Calculated properties

compound  space group  case  theory  remark  result
LaNi$_{2}$B$_{2}$C  I4/mmm, #139  -  PET-OMat-S (machine-learned potential)  -  ΔH$_{f}$ -0.46 eV atom⁻¹
TiAuNiGa  F$\bar{4}$3m, #216  on the lattice of TiPdNiGa  LAK  -  average DOS within approximately ±0.2 eV of the Fermi level 0.551 states/eV per atom; mean carrier speed at the Fermi energy 4.308 10⁵ m/s; highest spin moment of any atom 0.000 μB
ordered Ba$_{3}$Mo$_{0.5}$W$_{0.5}$O$_{6}$  R$\bar{3}$, #148  +1% biaxial strain in the (10-10) plane  r2SCAN  -  average electron effective mass 1.64 m_0
Mg7MnO8  P4/mmm  -0.5% uniaxial strain along [110]  MACE-MPA-0+D3(BJ) (machine-learned potential)  -  average volume per atom 9.6 Å³/atom
K$_{2}$NaTa$_{3}$O$_{9}$  P$\bar{3}$m1, #164  -0.8% biaxial strain in the (0001) plane  r2SCAN  -  calculated energy band gap 2.64 eV
Hf$_{2}$PdNi$_{3}$Al$_{2}$  P3m1, #156  -0.5% uniaxial strain along [11-20]  r2SCAN  -  mean lateral strain ε$_{lat}$ 0.164 %
YCr$_{2}$Si$_{2}$  I4/mmm, #139  +1% biaxial strain in the (001) plane  PET-OMat-S (machine-learned potential)  -  strain energy 1.290 meV atom⁻¹; direction-averaged in-plane stress σ$_{ip}$ (positive for tension) 1.278 GPa
InSc$_{2}$Al$_{4}$N$_{7}$  R3m, #160  +2% biaxial strain in the (0001) plane  PET-MAD-S 1.6 (machine-learned potential)  -  average volume per atom 12.6 Å³/atom
ordered Sn$_{0.5}$Ge$_{0.125}$Si$_{0.375}$  P3m1, #156  at 3 GPa  WC  -  calculated energy band gap 0.00 eV
CaLaIrZn  Amm2, #38  -1.5% uniaxial strain along [001]  HSE06  -  calculated energy band gap 0.00 eV
Pt7NiGe4  C2/m  on the lattice of Co7NiGe4  optPBE-vdW  -  average DOS within approximately ±0.4 eV of the Fermi level 0.432 states/eV per atom
YTiH$_{6}$  Fm$\bar{3}$m, #225  -  r2SCAN  -  ΔH$_{f}$ -0.11 eV atom⁻¹
PuFe2Si2  I4/mmm  -  PBEsol  not the ground state  ΔH$_{f}$ -0.61 eV atom⁻¹
WCrPt$_{2}$  Cmmm, #65  -  PBEsol  not the ground state  ΔH$_{f}$ -0.16 eV atom⁻¹
UBi  Pm-3m  -  r2SCAN  -  compression modulus 69 GPa
ordered Hf$_{2}$TiSi$_{0.5}$Ge$_{1.5}$  Amm2, #38  +2.4% uniaxial strain along [100]  r2SCAN  -  a-axis length 3.827 Å; lattice constant b 9.679 Å; lattice constant c 9.658 Å; density 9.798 g cm⁻³; mean nearest-neighbour distance 2.624 Å; smallest first-neighbour distance of germanium 2.512 Å
Ca$_{2}$MgSi$_{2}$S$_{7}$  P$\bar{4}$2$_{1}$m, #113  -  r2SCAN  -  onset energy of strong light absorption (abs. coeff. 10/μm) 4.405 eV; reflectance R at λ = 589 nm 15.06 %; index of refraction n for 589 nm light 2.269; Im(ñ) at 589 nm 0.000; index of refraction n for 193 nm light 2.454; Im(ñ) at 193 nm 1.640
Ba$_{3}$As$_{2}$Sb  P$\bar{6}$2m, #189  -  rMS-RPBEl  -  average electron effective mass 0.28 m_0
FeZnTi$_{2}$O$_{6}$  R3, #146  -  r2SCAN  -  density 5.017 g cm⁻³; mean nearest-neighbour distance 1.920 Å; a-axis length 5.101 Å; lattice constant c 13.79 Å; average Ti-site bond length (6 nearest neighbors) 1.986 Å
CoCu$_{5}$Pd$_{3}$  Imm2, #44  -  CHGNet 0.3.0 (machine-learned potential)  -  average volume per atom 13.0 Å³/atom
Au$_{4}$CoSn$_{2}$S$_{7}$  C2, #5  -  mBEEF  not the ground state  highest spin moment of any atom 2.419 μB
Pb$_{4}$GeS$_{4}$Se  R3m, #160  -  r2SCAN  -  calculated energy band gap 0.65 eV
CsRb$_{2}$RhO$_{4}$  I$\bar{4}$m2, #119  -3% uniaxial strain along [001], other dimensions held  HSE06  -  mean nearest-neighbour distance 2.262 Å; smallest first-neighbour distance of oxygen 1.836 Å; longest O bond length in the first coordination shell 1.836 Å
ordered ZnS$_{0.5}$Se$_{0.5}$  Cm, #8  Cm order with 44% unlike pairs  r2SCAN  -  average volume per atom 21.1 Å³/atom
C$_{14}$H$_{8}$ClNO$_{2}$  P2$_{1}$2$_{1}$2$_{1}$, #19  at 3 GPa  r²SCAN+D3(BJ)  -  minimum optical phonon frequency ω$_{min}$ at the Γ point (imaginary modes negative) 31.73 cm^-1
Ag$_{2}$CdSiSTe$_{3}$  Cm, #8  -  PET-MAD-S 1.6 (machine-learned potential)  -  compression modulus 45 GPa
C$_{8}$H$_{6}$N$_{2}$S$_{6}$  P2$_{1}$/c, #14  at 0.5 GPa  HSE12s  -  calculated direct band gap 1.337 eV
Fe3Co3Cu4  P3m1  on the lattice of Fe3Co3Pd4  HSE06  -  calculated energy band gap 0.00 eV
LiCuGa$_{2}$Se$_{2}$S$_{2}$  C2, #5  -  HSE06  -  calculated energy band gap 2.58 eV
SrCuTiH$_{6}$  F$\bar{4}$3m, #216  -  PET-OMat-S (machine-learned potential)  -  v$_{L}$ (polycrystal) 5.108 km s⁻¹; polycrystalline transverse sound velocity 2.616 km s⁻¹; θ$_{D}$ from elastic constants 383.9 K
Sn$_{5}$S$_{7}$  P$\bar{3}$m1, #164  -  vdW-DF3-opt2  -  average DOS within approximately ±0.4 eV of the Fermi level 0.406 states/eV per atom
ordered Si$_{0.5}$Ge$_{0.375}$Sn$_{0.125}$  Amm2, #38  at 2 GPa  HSE06  -  a-axis length 3.966 Å; lattice constant b 7.960 Å; lattice constant c 11.25 Å; density 4.199 g cm⁻³; mean nearest-neighbour distance 2.407 Å; smallest first-neighbour distance of tin 2.517 Å